Formula & Space group & Case & Method & Remark & Result \\
\hline
Ti$_4$FeRh & P4/mmm & - & SevenNet-0 (machine-learned potential) & - & elastic constant C$_{44}$ 32.72 GPa; Poisson's ratio (Voigt–Reuss–Hill average) 0.405; isotropic aggregate V$_P$ 5.647 km/s; transverse acoustic velocity v$_T$ in polycrystalline form 2.261 km/s; θ$_D$^el 309.4 K \\
Ga$_2$AlN$_2$P & P3m1 & under an applied pressure of 15 GPa & rMS-RPBEl & - & atomic volume 12.7 Å³/atom \\
Rb2GeClBr3 & Immm & - & WC & - & heat of formation -1.55 eV atom⁻¹ \\
VPtAl & P6$_3$/mmc & - & vdW-DF-cx & - & electronic DOS in a window of about ±0.2 eV centered on the Fermi energy 1.078 states/eV per atom; largest single-site spin moment (m$_{max}$) 0.001 Bohr magnetons \\
WSn2O6 & P42/mnm & - & r2SCAN meta-GGA & - & electronic DOS in a window of about ±0.4 eV centered on the Fermi energy 0.234 states/eV per atom \\
HfZrVTe$_6$ & Cm & AFM stacking of FM (001) layers & rVV10 & - & calculated bandgap 0.00 eV \\
Y$_2$CAt$_2$ & P$\bar{3}$m1 & using the In$_2$CAt$_2$ cell parameters & rev-vdW-DF2 & - & electronic DOS in a window of about ±0.2 eV centered on the Fermi energy 0.145 states/eV per atom \\
InBP$_2$ & P3m1 & - & HSE06 hybrid DFT & doubtful: it includes the strain energy of another functional's geometry & heat of formation 0.11 eV atom⁻¹ \\